Calculated properties

With DFT-HSE06, we obtain for ThCu2P2 [P-3m1] a computed electronic band gap of 0.35 eV.
With r2SCAN+rVV10, we obtain for Li2PbO3 (lithium lead oxide) [C2/c] a computed electronic band gap of 1.60 eV.
Calculations on Bi2Pd2Pt7Te6 (bismuth palladium platinum telluride) [Cm] with r2SCAN+rVV10 yield a computed electronic band gap of 0.00 eV.
Calculations on PbI2 (lead iodide) [Pmmn] with DD-RSH-CAM with spin-orbit coupling yield a computed electronic band gap of 2.57 eV. Experimentally, PbI2 (P-3m1) has a band gap of 2.32 eV (298 K, direct).
Calculations on BaSrTe2 [R-3m] with DFT-HSE06 yield a computed electronic band gap of 2.32 eV.
With DFT-r2SCAN, we obtain for TaRuP (tantalum ruthenium phosphide) [Pnma] a computed electronic band gap of 0.00 eV.
With DFT-HSE06, we obtain for A-type Sm2O3 (remark: 4f levels left out) a computed electronic band gap of 5.48 eV. In the lab, Sm2O3 (phase not stated) shows a band gap of 5.0 eV.
Calculations on Ba5Cd4Zn6O15 (barium cadmium zinc oxide) [C2/m] with DFT-HSE06 yield a computed electronic band gap of 2.42 eV.